Simulation summary

[r²SCAN ΔSCF on r²SCAN+rVV10 geometries] (0001) face of ruthenium with 25% of its hcp hollows filled by oxygen in a 2×2 superstructure, surface Ru atom (bonded to 9 Ru, and to 2 C of the adsorbate; 1.2 Å below the adsorbate-free surface's top heavy atom) beside intact adsorbed CpH, 0.99 nm⁻² coverage (remark: its lab check passed, but had no case like this; a bond of the surface opens): E_B(Ru 3d5/2) (E_F = 0, calibrated to one experimental line) = 279.84 eV, ΔE_B(Ru 3d5/2) relative to the substrate line = -0.15 eV, initial-state component of the Ru 3d5/2 binding energy shift with respect to the substrate line = -0.17 eV, final-state relaxation term in BE(Ru 3d5/2) − BE(substrate Ru 3d5/2) = 0.02 eV